Computed values

When zinc-blende GaN (F-43m) (sheared by +1.2% between the [110] and [001] axes) is calculated with DFT-HSE06, the theoretical Eg is 2.96 eV. When unstrained GaN (zincblende, F-43m) is measured, the band gap is 3.23 eV (298 K). We ran DFT-HSE06 on TiCuAl2 (P4/mmm) and found that its theoretical Eg is 0.00 eV. When NbZr5C6 (P-3m1) (lattice fixed to that of NbTi5C6) is calculated with DFT-PBEsol, the DOS near EF (about ±0.4 eV) is 0.205 states/eV per atom. When Cs2LiGaCl6 (Fm-3m) (at 1 GPa) is calculated with DFT-PBEsol, the mean atomic volume is 24.3 Å^3/atom. When SrGeSeO6 (P312) is calculated with SevenNet-l3i5 (machine-learned potential), the mean atomic volume is 13.1 Å^3/atom. We ran DFT-PBEsol on Mg2BiN3 (Cmc21) (remark: doubtful) and found that its average high-frequency dielectric constant is 7.853 and its static refractive index n(0) averaged over directions is 2.802. When Ga5AlP4As2 (P3m1) is calculated with DFT-HSE06, the heat of formation is -0.34 eV per atom. We ran DFT-r2SCAN on MgBe4SSe4 (I-4m2) (remark: doubtful) and found that its directional harmonic mean hole mass ⟨1/mh*⟩⁻¹ is 0.566 mₑ. When TaVSn2 (Imm2) is calculated with DFT-r2SCAN, the heat of formation is 0.00 eV per atom. When Sr3BPO3 (P63/mmc) is calculated with DFT (LDA) (remark: doubtful: it includes the strain energy of another functional's geometry), the heat of formation is -2.56 eV per atom. When Hg5Zn2Te7 (I-4m2) is calculated with DFT-PBEsol, the bulk modulus B0 is 44 GPa. We ran DFT-HSE06 on YNiSi (P63/mmc) and found that its DOS near EF (about ±0.2 eV) is 0.569 states/eV per atom. When CdMg2STe2 (C222) is calculated with DFT-HSE06 (remark: without LO-TO splitting), the top zone-centre optical mode is 307 1/cm. When ScNbO4 (C2/m) is calculated with PET-OMat-S+D3(BJ) (machine-learned potential), the lowest optical-branch frequency at the BZ center (negative for an imaginary mode) is 84.18 1/cm, the average κL at 300 K is 7.695 W m-1 K-1 and the average lattice thermal conductivity of the isotopically pure crystal at 300 K is 7.699 W m-1 K-1. When ZnHfN2 (I41/amd) is calculated with DFT-PBEsol, the mean atomic volume is 11.2 Å^3/atom. We ran DFT-r2SCAN on Cs2PuBr5Cl (Cm) and found that its maximum site-projected spin moment is 4.430 Bohr magnetons. We ran DFT (LDA) on TiZr3SeTe7 (Pm) and found that its DOS near EF (about ±0.4 eV) is 0.409 states/eV per atom. We ran MACE-MPA-0 (machine-learned potential) on NaTlS (P3m1) (remark: without LO-TO splitting) and found that its top zone-centre optical mode is 199 1/cm. When stannite Cu2ZnSiTe4 (I-42m) is calculated with LAK, the theoretical Eg is 0.71 eV. In the lab, it shows a band gap of 1.47 eV (stannite, 300 K, direct). We ran DFT-r2SCAN on IrLiIn2 (Fm-3m) and found that its bulk resistivity at room temperature is 9.2 μΩ-cm. We ran DFT-r2SCAN on Zr3V2Zn (P4/mmm) (remark: not the ground state; doubtful) and found that its ρ is 6.683 g cm⁻³, its mean nearest-neighbor separation is 2.861 angstrom, its lattice constant a is 3.304 angstrom, its lattice constant c is 10.04 angstrom and its average distance from the V site to its 12 nearest neighbors is 2.998 angstrom. We ran PET-OMAD-S+D3(BJ) (machine-learned potential) on Mg2CdZnTe4 (Amm2) and found that its VRH shear modulus G is 13.21 GPa, its Young's modulus (Voigt–Reuss–Hill average) is 35.92 GPa, its Poisson's ratio (Hill) is 0.360, its longitudinal sound velocity vl (polycrystalline) is 3.495 km/s, its polycrystalline transverse sound velocity is 1.635 km/s and its θD from the mean sound velocity is 174.5 K. We ran DFT (LDA) on Ta2NbSi2 (P4/mbm) and found that its theoretical Eg is 0.00 eV. We ran PET-OMAD-S (machine-learned potential) on Sn5Si2C (P3m1) (at 2 GPa) and found that its lowest optical-branch frequency at the BZ center (negative for an imaginary mode) is 18.42 1/cm.